Calculated properties

According to r2SCAN+rVV10//rev-vdW-DF2, SiH3CH3(ads) → SiH2CH3(ads) + H(ads) on TaSi2(10-12) (Si termination, F precoverage 15.7 nm⁻²) (1.53 nm² cell) (remark: the same calculation in rev-vdW-DF2 missed its lab check on clean surfaces' barriers; the layer has a lower arrangement that the search missed; the surface itself rearranges; counts from the reactant's rearranged layer; the search may have missed a lower arrangement of the layer; may include a further rebuilding of the surface; it binds differently on the clean surface) has an energy of the transition state less that on the clean surface, both relative to the gas of 0.82 eV. At the rev-vdW-DF2 level, the band of the symmetric Si-O stretch of O bonded to two Si (mixed with the skeletal bend at Si bonded to C, Cl and two O; the higher in wavenumber of 2 such; 3 modes per cell) at the reacting site after the step O-H* + O-Si(nPr)Cl2* → (O)2Si(nPr)Cl* + HCl (earlier: Si(nPr)Cl3 binds at O-H and loses Cl as HCl) on OH-terminated amorphous SiO2 (4.1 OH nm⁻²) (1.5 nm² cell) (remark: such values missed their lab check in r2SCAN+rVV10; one small patch, and a learned potential made the glass; the product may have lower forms; less sure, as it couples to atoms that were held) shows a harmonic wavenumber (intensity-weighted mean) of 777 cm-1. According to RPBE on rescaled r2SCAN geometries, a freestanding (100) thin film (t = 1.1 nm) of cobalt monosilicide (P213) (20 atomic layers, both faces Co/Si-terminated and cut 0.87 Å above the next Co/Si layer, with 5.2 Cl atoms/nm² adsorbed in an ordered layer on the top face, 300 K, current along the more conductive in-plane <100> axis) (remark: not checked against measurements; functionals differ widely on its moments) has a ballistic conductance per width (Fermi level shifted by -0.2 eV) of 4.78 G₀/nm, a ballistic conductance per width (Fermi level shifted by -0.1 eV) of 3.94 G₀/nm, a ballistic conductance per width (Fermi level shifted by +0.1 eV) of 3.98 G₀/nm and a ballistic conductance per width (Fermi level shifted by +0.2 eV) of 3.24 G₀/nm. According to PBEsol + Landauer transport, H at the Σ9 (114)[1-10] symmetric tilt grain boundary in fcc Rh (interstitial, 3.26 solute atoms per nm²) (remark: the same calculation in r2SCAN missed its lab check on pure metals' clean boundaries; may not be converged; the boundary changed form in its last relaxation) has a specific resistance added to the clean boundary's of 0.032 fΩ m², a specific resistance of 0.450 fΩ m², a mean electron reflection probability of 51.5 % and a Landauer conductance per area of 1.143 ×10¹⁵ S/m². According to DFT-LDA, (B, Ta) co-doped anatase TiO2 (1 B_Ti + 1 Ta_Ti in 16 f.u.) (lowest arrangement found, stress-free, space group P1, the ideal anatase cell's axes a ≤ b) (remark: the same calculation in PBEsol on the r2SCAN+rVV10 structure missed its lab check) has an optical permittivity along a of 6.37, an optical permittivity along b of 6.54 and an optical permittivity along c of 5.95. At the r2SCAN meta-GGA level, diffusion of the pair of substitutional Ti and a vacancy on Si sites along the (114)[1-10] symmetric tilt grain boundary in C11b WSi2 (remark: not checked against measurements) shows a migration barrier (along [1-10]) of 2.42 eV, a migration barrier (along [22-1]) of 4.46 eV, a migration barrier in the easiest direction minus the bulk's of 1.17 eV and a migration barrier in the easiest direction minus the bulk's, plus the segregation energy of -1.74 eV. According to r2SCAN+rVV10, zinc blende Al0.75Sc0.25N with Zn on 8.33% of the cation sites and Zr on 8.33% of the cation sites (stress-free, one quasi-random Al28Sc12Zr4Zn4N48 cell) (remark: not checked against measurements) has an energy relative to the wurtzite phase of 103.4 meV per formula unit. According to r2SCAN ΔSCF, a Zn atom (neighbours O at 1.89, 1.99 and 2.05 Å; H at 1.64 Å; nearest metal In at 3.00 Å; 1.64 Å from the defect) at an O vacancy holding two H (charge 0; as two H on metals; the missing O was bonded to 3 In and 1 Zn; nearest metals In at 2.2 Å, Zn at 2.2 Å, In at 2.3 Å, In at 2.5 Å and Ga at 3.2 Å) in amorphous In-Ga-Zn-O (In:Ga:Zn = 4:1:1) (remark: not checked against measurements; a learned potential made the glass) has a core-level Zn 2p binding-energy shift (relative to its element's mean in the defect-free film) of -0.35 eV. At the r2SCAN meta-GGA level, diffusion of the Cl_O-V_O complex in α-beryllia (path: the lowest for long-range travel within one plane, charge +3) (remark: the pair may not be bound; a rival form or path lies close; not checked against measurements) shows a migration volume (positive if pressure raises the barrier) of 2.6 Å³, a slope of the migration barrier with tensile biaxial strain in the (001) plane of -77 meV/%, a slope of the migration barrier with tensile strain under uniaxial stress along [100] (minimum over orientations) of -53 meV/% and a slope of the migration barrier with tensile strain under uniaxial stress along [100] (maximum over orientations) of 19 meV/%. According to r2SCAN with HSE06 band edges, Sb at the Al position in InAl3P4 (P-43m) (an ordered alloy, with the pure elements as reservoirs) (remark: not checked against measurements) has a formation energy with Fermi level in mid gap of 3.08 eV and a most stable charge with Fermi level in mid gap of 1 e. At the optB88-vdW//rev-vdW-DF2 level, the reaction TaCl5* + Al* → TaCl4* + AlCl* on Al-terminated Al3Ta(110) precovered with 17.2 Al per nm² (1.4 nm² cell) (remark: the same calculation in rev-vdW-DF2 missed its lab check on clean surfaces' barriers; an adsorbed state may be short-lived) shows an activation barrier from the separately adsorbed reactants of 0.09 eV. According to one-shot HSE06 on r2SCAN+rVV10 orbitals and geometries, a free-standing slab model of the anatase (I41/amd) TiO2 (101) surface containing 6 cation layers (2×1 cell, bare, doped with 1 Sr for Ti and 1 O vacancy per 39 Å² cell, dopants in the middle layers) (remark: not checked against measurements; one-shot gaps come out too wide in this compound; the k-mesh can miss a band edge) has an electron affinity (face with the higher vacuum level) of 4.49 eV, an electron affinity (face with the lower vacuum level) of 4.07 eV and a computed band gap (counting any surface states) of 3.95 eV. According to HISS, the H interstitial paired with a vacancy on the Si sublattice in beta-silicon nitride (P63/m) (net spin 0 μB at charge +1 and 1 μB at charge 0, in a metastable form at charge 0) (remark: the same atoms are lower as another defect; such barriers missed their lab check, and real ones can be far lower) has a classical capture barrier from the configuration-coordinate curves (hole capture at charge 0) of 0.04 eV and a Marcus capture barrier (hole capture at charge 0) of 0.05 eV. According to r2SCAN meta-GGA, an O vacancy with added NH near the HfO2/Si(001) interface (0.3 Å into the amorphous HfO2 from interface 1, the upper (001) face of Si against HfO2) (remark: one site in one model; the defect moves or rebonds away from this site; a nearby site is lower; not checked against measurements) has a binding energy (positive if bound) relative to a free NH radical (charge 0 before and after) of 6.19 eV, a binding energy (positive if bound) relative to a free NH radical (Fermi level at mid-gap of Si) of 6.19 eV and a binding energy (positive if bound) relative to a free NH radical (Fermi level at the CBM of Si) of 6.19 eV. At the r2SCAN+rVV10 level, antipolar orthorhombic (Pbca) Hf0.5Zr0.5O2 with Ba on 6.25% of the cation sites and compensating vacancies on 3.12% of the O sites (clamped to the polar phase's (111) plane at +2% biaxial strain, in its own lowest orientation, one quasi-random Hf15Zr15Ba2O62 cell) shows a mean Bader charge of Ba of 1.55 e, a mean Bader charge of Hf of 2.72 e, a mean Bader charge of Zr of 2.68 e and a mean Bader charge of O of -1.36 e. According to r2SCAN meta-GGA, an O atom (bonded to 1 In and 3 Zn; 2.93 Å from the defect) at an O vacancy holding one H (charge +1; as H on metal; the missing O was bonded to 1 In and 2 Zn; nearest metals Zn at 1.8 Å, Zn at 1.9 Å, In at 2.4 Å, In at 3.4 Å and Zn at 3.5 Å) in amorphous In-Zn oxide (In:Zn = 1:1) (remark: not checked against measurements; a learned potential made the glass; without the cell's charged background, about 0.2 eV higher per unit of positive charge; with the core hole its sign may differ) has an initial-state O 1s binding-energy shift (relative to its element's mean in the defect-free film) of -0.18 eV and an initial-state O 1s binding-energy shift (relative to the same atom without the defect) of 0.14 eV.